Task: estimate the a sum over the Fermi surface (r2SCAN on LDA's structure, without spin-orbit coupling) result for I4 P1 S1 Zr4 (space group P2/m, no. 10).
Answer: resistivity times mean free path, along the worst axis 242.0 10⁻¹⁶ Ω m² and spin polarisation of the current, negative for the minority spin 0.0 %

Task: estimate the a sum over the Fermi surface (r2SCAN on LDA's structure, without spin-orbit coupling) result for Au3 Cd4 Rh1 (space group P4/mmm, no. 123).
Answer: resistivity times mean free path, along the worst axis 22.0 10⁻¹⁶ Ω m² and spin polarisation of the current, negative for the minority spin 0.0 %

Task: estimate the a sum over the Fermi surface (r2SCAN on LDA's structure, without spin-orbit coupling) result for Ni3GaTe2 (space group P63/mmc).
Answer: resistivity times mean free path, along the worst axis 51.2 10⁻¹⁶ Ω m² and spin polarisation of the current, negative for the minority spin 0.0 %

Q: What does r2SCAN+D4 give for S1 Se1 Ta1 (space group P3m1, no. 156)?
A: The resistivity times mean free path, along the worst axis is 78.6 10⁻¹⁶ Ω m² and the mean plasma frequency within the layers is 5.35 eV.

Task: estimate the a sum over the Fermi surface (r2SCAN on LDA's structure, without spin-orbit coupling) result for C3 Lu1 N1 Ta3 (space group P4/nmm, no. 129).
Answer: resistivity times mean free path, along the worst axis 26.1 10⁻¹⁶ Ω m² and spin polarisation of the current, negative for the minority spin 0.0 %